Simulation summary

According to r²SCAN + spin-orbit coupling, holes in Pb2ZrTiO6 (space group Cm) has a maximum power factor per unit relaxation time (PF/τ) for Seebeck magnitudes ≥ 100 μV/K at 300 K of 3.8 ×10¹⁰ W/(m K² s).

According to HSE06 + spin-orbit coupling, electrons in RbAuCl4 (space group C2/c) (remark: The electrons are so heavy that they may hop rather than move in bands, which the calculation assumes) has a max. power factor/τ (T = 300 K) of 15 ×10¹⁰ W/(m K² s), a max. power factor/τ (T = 600 K) of 16 ×10¹⁰ W/(m K² s) and a max. power factor/τ (T = 900 K) of 13 ×10¹⁰ W/(m K² s).

According to r²SCAN + spin-orbit coupling, n-type conduction in Pd3Bi2S2 (space group I213, cubic) (remark: The undoped crystal's own electrons and holes change the coefficient by 10 μV/K or more up to 10²¹ per cm³ at 300 K, up to 10²¹ at 600 K and up to 10²¹ at 900 K, and the second set's often at heavier doping and lower temperature too. Those values hang on the overlap, and on giving electrons and holes the same relaxation time. r2SCAN can close a real gap) has a max. power factor/τ (T = 300 K) of 0.36 ×10¹⁰ W/(m K² s), a max. power factor/τ (T = 600 K) of 0.70 ×10¹⁰ W/(m K² s) and a max. power factor/τ (T = 900 K) of 0.84 ×10¹⁰ W/(m K² s).

According to HSE06 + spin-orbit coupling, n-type conduction in ordered Ge0.125Si0.875O2 (space group P3121, trigonal) has a max. power factor/τ (T = 300 K) of 2.9 ×10¹⁰ W/(m K² s), a max. power factor/τ (T = 600 K) of 8.6 ×10¹⁰ W/(m K² s) and a max. power factor/τ (T = 900 K) of 15 ×10¹⁰ W/(m K² s).

According to r²SCAN + spin-orbit coupling, n-type conduction in Ba2Pt3O8 (space group C2/m, monoclinic) (remark: The undoped crystal's own electrons and holes change the coefficient by 10 μV/K or more up to 10¹⁸ per cm³ at 900 K, and the second set's often at heavier doping and lower temperature too. Those values hang on the gap, and on giving electrons and holes the same relaxation time. r2SCAN usually makes a gap too narrow. HSE06 gives these bands a gap of 2.56 eV) has a max. power factor/τ (T = 300 K) of 9.5 ×10¹⁰ W/(m K² s), a max. power factor/τ (T = 600 K) of 12 ×10¹⁰ W/(m K² s) and a max. power factor/τ (T = 900 K) of 13 ×10¹⁰ W/(m K² s).

According to r²SCAN + spin-orbit coupling, n-type conduction in Y3ScO6 (space group Cmc21, orthorhombic) has a max. power factor/τ (T = 300 K) of 8.3 ×10¹⁰ W/(m K² s), a max. power factor/τ (T = 600 K) of 13 ×10¹⁰ W/(m K² s) and a max. power factor/τ (T = 900 K) of 16 ×10¹⁰ W/(m K² s).

According to HSE06 + spin-orbit coupling, n-type conduction in Ca4O3F2 (space group C2/m, monoclinic) has a max. power factor/τ (T = 300 K) of 4.0 ×10¹⁰ W/(m K² s), a max. power factor/τ (T = 600 K) of 12 ×10¹⁰ W/(m K² s) and a max. power factor/τ (T = 900 K) of 22 ×10¹⁰ W/(m K² s).

According to HSE06 + spin-orbit coupling, electrons in Sr7H12Br2 (space group P-6) has a max. power factor/τ (T = 300 K) of 8.0 ×10¹⁰ W/(m K² s), a max. power factor/τ (T = 600 K) of 24 ×10¹⁰ W/(m K² s) and a max. power factor/τ (T = 900 K) of 33 ×10¹⁰ W/(m K² s).

At the r²SCAN + spin-orbit coupling level, holes in the valence band of hashemite (BaCrO4) (remark: The holes are so heavy that they may hop rather than move in bands, which the calculation assumes) shows a max. power factor/τ (T = 300 K) of 11 ×10¹⁰ W/(m K² s), a max. power factor/τ (T = 600 K) of 16 ×10¹⁰ W/(m K² s) and a max. power factor/τ (T = 900 K) of 17 ×10¹⁰ W/(m K² s).

At the HSE06 + spin-orbit coupling level, holes in the valence band of AgP3S6 (space group P2/c, monoclinic) shows a max. power factor/τ (T = 300 K) of 17 ×10¹⁰ W/(m K² s), a max. power factor/τ (T = 600 K) of 29 ×10¹⁰ W/(m K² s) and a max. power factor/τ (T = 900 K) of 32 ×10¹⁰ W/(m K² s).

According to r²SCAN + spin-orbit coupling, holes in the valence band of Ba2MgAs2 (space group Cmc21, orthorhombic) (remark: The undoped crystal's own electrons and holes change the coefficient by 10 μV/K or more up to 10¹⁸ per cm³ at 900 K, and the second set's often at heavier doping and lower temperature too. Those values hang on the gap, and on giving electrons and holes the same relaxation time. r2SCAN usually makes a gap too narrow. HSE06 gives these bands a gap of 1.40 eV) has a maximum power factor per unit relaxation time (PF/τ) for Seebeck magnitudes ≥ 100 μV/K at 300 K of 4.1 ×10¹⁰ W/(m K² s).

At the r²SCAN + spin-orbit coupling level, holes in the valence band of YZnPO (space group R-3m, rhombohedral) shows a max. power factor/τ (T = 300 K) of 10 ×10¹⁰ W/(m K² s), a max. power factor/τ (T = 600 K) of 22 ×10¹⁰ W/(m K² s) and a max. power factor/τ (T = 900 K) of 32 ×10¹⁰ W/(m K² s).